1. VHf$_{4}$C$_{5}$ (R$\bar{3}$m), neutral hafnium vacancy defect (site 2 of 2), 30-atom cell: r²SCAN density of states within about 0.4 eV of the Fermi energy 0.248 states/eV per atom
2. Si6C5Ge (P-4m2), neutral Si vacancy (site 1 of 3), 48-atom cell: GGA-PBEsol density of states within about 0.4 eV of the Fermi energy 0.116 states/eV per atom
3. Zn$_{3}$Sc$_{4}$Si (R$\bar{3}$m), neutral scandium on the zinc site (next to 8 Sc, 3 Si and 3 Zn), 32-atom cell: TM density of states within about 0.4 eV of the Fermi energy 0.804 states/eV per atom
4. Rh$_{4}$Mg$_{8}$Ca (I4/mmm): MS2 (remark: doubtful: the average over energy may be far from the value at the Fermi level itself, and can even change the other way) density of states within about 0.4 eV of the Fermi energy 0.485 states/eV per atom
5. Mn$_{2}$LaBaS$_{5}$ (P4/mmm), neutral lanthanum vacancy defect, 36-atom cell: HSE (remark: not the ground state) density of states within about 0.4 eV of the Fermi energy 0.211 states/eV per atom, spin polarization ratio near the Fermi energy 79.70 %, total spin moment per cell 33.06 μB, largest on-site spin moment 4.102 μB
6. Cu4ZnSn (F-43m), As substituting for Sn, 1 in 4: r²SCAN density of states within about 0.4 eV of the Fermi energy 0.231 states/eV per atom
7. Hf₂NbWC₄ (hafnium niobium tungsten carbide) (P1̄, triclinic), Mo_Nb, 1/4 substitution: r²SCAN density of states within about 0.4 eV of the Fermi energy 0.283 states/eV per atom
8. ordered W$_{0.75}$Mo$_{0.25}$O$_{2}$ (Cm), neutral oxygen vacancy defect (site 4 of 8), 36-atom cell: r2SCAN+rVV10 density of states within about 0.4 eV of the Fermi energy 0.256 states/eV per atom
9. Mo3Cu4Al4 (Cm), neutral Al-on-Mo antisite (site 3 of 3), 33-atom cell: HSE density of states within about 0.4 eV of the Fermi energy 0.369 states/eV per atom
10. Ba3InSb2O9 (P-3m1), neutral O vacancy (next to 1 In and 1 Sb), 45-atom cell: r²SCAN density of states within about 0.4 eV of the Fermi energy 0.063 states/eV per atom
11. InCuO$_{3}$ (R3m): optB88-vdW density of states within about 0.4 eV of the Fermi energy 0.384 states/eV per atom
12. RuCoSrGe$_{2}$ (I$\bar{4}$m2): AM05 density of states within about 0.4 eV of the Fermi energy 0.536 states/eV per atom
13. Y$_{6}$CSe$_{5}$ (C2/m), neutral selenium vacancy defect (site 2 of 3), 36-atom cell: GGA-PBEsol density of states within about 0.4 eV of the Fermi energy 0.419 states/eV per atom
14. Ir$_{3}$LuB$_{2}$ (P6/mmm), neutral lutetium vacancy defect, 36-atom cell: r2SCAN+SOC density of states within about 0.4 eV of the Fermi energy 0.344 states/eV per atom
15. MoMnP$_{2}$ (P6$_{3}$/mmc), neutral manganese on the phosphorus site, 32-atom cell: HSE density of states within about 0.4 eV of the Fermi energy 0.323 states/eV per atom, spin polarization ratio near the Fermi energy -37.08 %, largest on-site spin moment 3.520 μB
16. CuNiCaSi$_{2}$ (I$\bar{4}$m2), neutral nitrogen interstitial, 25-atom cell: r2SCAN+rVV10 density of states within about 0.4 eV of the Fermi energy 0.378 states/eV per atom
17. YZrP2 (R-3m), neutral P interstitial, 28-atom cell: DFT-LDA density of states within about 0.4 eV of the Fermi energy 0.371 states/eV per atom
18. beta-molybdenum diboride (R$\bar{3}$m): TM density of states within about 0.4 eV of the Fermi energy 0.298 states/eV per atom
19. IrPt3Sb8 (R-3), Bi substituting for Sb (next to 3 Pt and 1 Sb), 6.25% Bi: r²SCAN density of states within about 0.4 eV of the Fermi energy 0.377 states/eV per atom
20. discandium carbide (P$\bar{3}$m1), phosphorus replacing carbon, 1 in 9: HISS density of states within about 0.4 eV of the Fermi energy 0.551 states/eV per atom
21. Al$_{16}$Ir$_{7}$Ti$_{6}$ (Fm$\bar{3}$m), manganese replacing iridium (site 1 of 2), 1 in 7: vdW-DF-cx density of states within about 0.4 eV of the Fermi energy 0.588 states/eV per atom, spin polarization ratio near the Fermi energy -6.08 %, total spin moment per cell 2.207 μB, largest on-site spin moment 1.728 μB
22. La2AuAl7 (P4mm), neutral La vacancy (next to 16 Al), 40-atom cell: HSE density of states within about 0.4 eV of the Fermi energy 0.253 states/eV per atom
23. α-Ti$_{3}$C$_{2}$Si, lithium replacing titanium (6-fold site), 5.56% Li: HSE density of states within about 0.4 eV of the Fermi energy 0.244 states/eV per atom
24. cubic AlPt$_{3}$, indium replacing platinum, 1 in 24: r2SCAN-L density of states within about 0.4 eV of the Fermi energy 0.513 states/eV per atom